First-principles data

3C-SiC in F4̄3m, Pt_Si defect, most stable configuration of each charge state by HSE06 (remark: the spin is unsure; not checked against measurements) → (+1/0) charge transition level above the VBM at -1.5% hydrostatic volume change 1.232 eV, (+1/0) charge transition level above the VBM at +1.5% hydrostatic volume change 1.204 eV, charge transition level ε(+1/0) relative to the VBM at -2% biaxial strain in the (001) plane, most favorable defect orientation 1.227 eV, charge transition level ε(+1/0) relative to the VBM at +2% biaxial strain in the (001) plane, most favorable defect orientation 0.965 eV, ε(+1/0) − E_VBM for the lowest-energy orientation under [110] uniaxial stress at -1% strain 1.165 eV, ε(+1/0) − E_VBM for the lowest-energy orientation under [110] uniaxial stress at +1% strain 1.174 eV
zinc-blende ZnTe, Cl_Te-Hᵢ pair, most stable configuration of each charge state by HSE06 (remark: the pair may not be bound; not checked against measurements) → (+2/0) charge transition level above the VBM at -1.5% hydrostatic volume change 0.393 eV, (+2/0) charge transition level above the VBM at +1.5% hydrostatic volume change 0.542 eV, charge transition level ε(+2/0) relative to the VBM at -2% biaxial strain in the (001) plane, most favorable defect orientation 0.238 eV, charge transition level ε(+2/0) relative to the VBM at +2% biaxial strain in the (001) plane, most favorable defect orientation 0.435 eV, ε(+2/0) − E_VBM for the lowest-energy orientation under [110] uniaxial stress at -1% strain 0.367 eV, ε(+2/0) − E_VBM for the lowest-energy orientation under [110] uniaxial stress at +1% strain 0.460 eV
CuAu-I ordered InGaAs₂, Pd_Ga defect, ordered alloy, ground-state structure in each charge state by HSE06 (remark: the spin is unsure; not checked against measurements) → (+1/0) charge transition level above the VBM at -1.5% hydrostatic volume change 0.002 eV, (+1/0) charge transition level above the VBM at +1.5% hydrostatic volume change 0.011 eV, thermodynamic transition level (+1/0) relative to the valence band maximum, uniaxial stress along [100] (tetragonal axes) giving +1% strain, energetically preferred orientation 0.004 eV
wurtzite ZnO in P6₃mc, Ga_Zn-V_Zn pair, most stable configuration of each charge state by HSE06 (remark: not checked against measurements) → (+1/0) charge transition level above the VBM at -1.5% hydrostatic volume change 0.427 eV, (+1/0) charge transition level above the VBM at +1.5% hydrostatic volume change 0.515 eV, ε(+1/0) − E_VBM at -2% biaxial (001) strain 0.408 eV, ε(+1/0) − E_VBM at +2% biaxial (001) strain 0.541 eV, ε(+1/0) − E_VBM for the lowest-energy orientation under [100] uniaxial stress at -1% strain 0.445 eV, ε(+1/0) − E_VBM for the lowest-energy orientation under [100] uniaxial stress at +1% strain 0.467 eV
anatase TiO₂, Al_Ti-Y_Ti pair, most stable configuration of each charge state by HSE06 (remark: its two charges lie on unlike sites or axes; not checked against measurements) → (0/-2) charge transition level above the VBM at -1.5% hydrostatic volume change 1.269 eV, ε(0/-2) − E_VBM at -2% biaxial (001) strain 1.512 eV, ε(0/-2) − E_VBM for the lowest-energy orientation under [100] uniaxial stress at -1% strain 1.354 eV
cubic MgO in Fm3̄m, Al_Mg-F_O pair, most stable configuration of each charge state by HSE06 (remark: the pair may not be bound; not checked against measurements) → (+2/0) charge transition level above the VBM at -1.5% hydrostatic volume change 5.990 eV, (+2/0) charge transition level above the VBM at +1.5% hydrostatic volume change 5.848 eV, charge transition level ε(+2/0) relative to the VBM at -2% biaxial strain in the (001) plane, most favorable defect orientation 5.893 eV, charge transition level ε(+2/0) relative to the VBM at +2% biaxial strain in the (001) plane, most favorable defect orientation 5.717 eV, ε(+2/0) − E_VBM for the lowest-energy orientation under [110] uniaxial stress at -1% strain 5.895 eV, ε(+2/0) − E_VBM for the lowest-energy orientation under [110] uniaxial stress at +1% strain 5.815 eV
beta-Ga2O3 in C2/m, Ca on Ga's site next to Fe on Ga's site, in its lowest form at each charge by HSE06 (remark: the supercell may bias an open shell's anisotropy; not checked against measurements) → (+1/0) charge transition level above the VBM at -1.5% hydrostatic volume change 0.661 eV, (+1/0) charge transition level above the VBM at +1.5% hydrostatic volume change 0.564 eV, ε(+1/0) − E_VBM at -2% biaxial (001) strain 0.717 eV, ε(+1/0) − E_VBM at +2% biaxial (001) strain 0.407 eV, defect level E(+1/0) − E_v, uniaxially stressed along [100] to -1% strain 0.667 eV, defect level E(+1/0) − E_v, uniaxially stressed along [100] to +1% strain 0.552 eV
cuprite Cu₂O, Zn_Cu-Zn_Cu pair, most stable configuration of each charge state by HSE06 (remark: the pair may not be bound; the supercell may bias an open shell's anisotropy; not checked against measurements) → (+2/+1) charge transition level above the VBM at -1.5% hydrostatic volume change 0.718 eV, (+2/+1) charge transition level above the VBM at +1.5% hydrostatic volume change 0.678 eV, charge transition level ε(+2/+1) relative to the VBM at -2% biaxial strain in the (001) plane, most favorable defect orientation 0.631 eV, charge transition level ε(+2/+1) relative to the VBM at +2% biaxial strain in the (001) plane, most favorable defect orientation 0.565 eV, ε(+2/+1) − E_VBM for the lowest-energy orientation under [110] uniaxial stress at -1% strain 0.674 eV, ε(+2/+1) − E_VBM for the lowest-energy orientation under [110] uniaxial stress at +1% strain 0.676 eV
c-In₂O₃, Mg_In-Mg_In pair, most stable configuration of each charge state by HSE06 (remark: the pair may not be bound; its two charges lie on unlike sites or axes; not checked against measurements) → (0/-2) charge transition level above the VBM at -1.5% hydrostatic volume change 1.669 eV, (0/-2) charge transition level above the VBM at +1.5% hydrostatic volume change 1.650 eV, charge transition level ε(0/-2) relative to the VBM at -2% biaxial strain in the (001) plane, most favorable defect orientation 1.720 eV, charge transition level ε(0/-2) relative to the VBM at +2% biaxial strain in the (001) plane, most favorable defect orientation 1.657 eV, ε(0/-2) − E_VBM for the lowest-energy orientation under [110] uniaxial stress at -1% strain 1.683 eV, ε(0/-2) − E_VBM for the lowest-energy orientation under [110] uniaxial stress at +1% strain 1.661 eV
ferroelectric orthorhombic HfO₂, C_O-Sr_Hf pair, most stable configuration of each charge state by HSE06 (remark: the supercell may bias an open shell's anisotropy; not checked against measurements) → (0/-1) charge transition level above the VBM at -1.5% hydrostatic volume change 3.451 eV, ε(0/-1) − E_VBM at -2% biaxial (001) strain 3.550 eV, defect level E(0/-1) − E_v, uniaxially stressed along [100] to -1% strain 3.436 eV